According to r2SCAN+rVV10, Ti(OiPr)4 adsorbed on hydroxylated monoclinic ZrO2(-111), with 4.5 bridging OH per nm² (coverage 0.56 per nm², intact) (remark: a bond of the surface opens) has a min. d(O–Zr), adsorbate O to surface Zr of 2.23 Å, a min. d(Ti–O), adsorbate Ti to surface O of 2.06 Å, a shortest H-bond distance r(H···O), surface-donated of 1.65 Å, a largest-magnitude change in Ti-O bond length on adsorption (signed) of 0.213 Å, a largest-magnitude change in C-O bond length on adsorption (signed) of 0.032 Å and a maximum adsorption-induced C–C bond length change of -0.010 Å.